Computed values

[GGA-PBE] TaRuCN [R3m]: V/N = 11 Å3/atom